{"compound": "L21 ScCu2Al", "method": "r2SCAN", "formation enthalpy [eV per atom]": -0.43}
{"compound": "Co4 Mn1 S8", "space_group": "C2/m", "method": "r2SCAN", "bulk modulus K [GPa]": 71}
{"compound": "O3-NaTiO2", "space_group": "R-3m", "method": "r2SCAN", "bulk modulus K [GPa]": 133}
{"compound": "BaPbO3", "space_group": "Imma", "method": "HSEsol", "computed VBM–CBM gap [eV]": 0.61}
{"compound": "Co3 Fe1 Ni3", "space_group": "R3", "method": "r2SCAN", "mass per unit volume [g/cm3]": 9.01, "E_hull (compound itself excluded from the hull) [meV atom⁻¹]": 50, "cohesion energy [eV per atom]": 4.72, "total DOS at the Fermi energy [per eV per atom]": 0.81}
{"compound": "Li2ZrWO6", "space_group": "R3", "method": "r2SCAN", "mass per unit volume [g/cm3]": 5.96, "E_hull (compound itself excluded from the hull) [meV atom⁻¹]": 48, "cohesion energy [eV per atom]": 6.16}
{"compound": "B1 Ce1 Pt3", "space_group": "P4mm", "method": "r2SCAN", "shear modulus μ [GPa]": 65, "Young's modulus [GPa]": 175}
{"compound": "Ge1 Li2 Se3", "space_group": "Cmc21", "method": "r2SCAN", "r2SCAN phonon thermal conductivity in the a direction at 300 K from Boltzmann transport theory [W/(m·K)]": 2.47, "component of the lattice thermal conductivity tensor along b at 300 K (DFT-r2SCAN, BTE) [W/(m·K)]": 2.80, "r2SCAN BTE lattice thermal conductivity along c at 300 K [W/(m·K)]": 3.31, "Λ_50 at 300 K (phonon BTE, r2SCAN) [nm]": 50.8, "average lattice thermal conductivity κ_L at 300 K without isotope scattering (Boltzmann transport equation, r2SCAN) [W/(m·K)]": 2.91, "proportion of heat-carrying phonon scattering due to four-phonon interactions in an r2SCAN BTE calculation at 300 K [%]": 13.6}
{"compound": "Hf1 Mg1 N2", "space_group": "I41/amd", "system": "(100)-oriented surface", "method": "r2SCAN+rVV10", "E_vac − E_VBM [eV]": 4.18}
{"compound": "Ga2GeTe", "space_group": "I-42d", "system": "(211) surface", "method": "PBEsol", "surface energy σ [J m⁻²]": 0.61}
{"compound": "Ca2ZrO4", "space_group": "Pbam", "method": "r2SCAN+rVV10", "average volume per atom [Å³ per atom]": 13.1}
{"compound": "Al3 Pd2 Ti1", "space_group": "P4/mmm", "method": "r2SCAN", "mass per unit volume [g/cm3]": 6.36, "E_hull (compound itself excluded from the hull) [meV atom⁻¹]": 29, "cohesion energy [eV per atom]": 4.69, "total DOS at the Fermi energy [per eV per atom]": 0.38}
{"compound": "Cs1 N1 O3", "space_group": "Pmmn", "system": "(100)-oriented surface", "method": "r2SCAN+rVV10", "E_vac − E_VBM [eV]": 5.55}
{"compound": "N3 Na1 Si2", "space_group": "Cmc21", "method": "r2SCAN", "remark": "without LO-TO splitting", "ω_max(Γ) [1/cm]": 1120}
{"compound": "Ga2 Ir1", "space_group": "Fddd", "method": "r2SCAN+rVV10", "plasma frequency anisotropy ω_p,mid/ω_p,max along the principal axes": 0.88, "solar absorption efficiency of a flat surface [%]": 38, "visible light transmittance of a film 10 nm thick [%]": 43, "plasmonic figure of merit −ε′/ε″ at 633 nm": 0.58, "reflectance at 633 nm [%]": 56, "reflectance difference between polarizations at 633 nm [points]": 23}
{"compound": "LaPaSe4", "space_group": "R-3m", "method": "r2SCANh", "formation enthalpy [eV per atom]": -1.94}